formula & symmetry & functional & remark & mixing energy relative to Pb7Sn2 and Pb7Ga2 in the P-31m structure [meV/atom] \\
\hline
Pb7GaSn & P312 & WC & doubtful: it includes the strain energy of another functional's geometry & -9.527 \\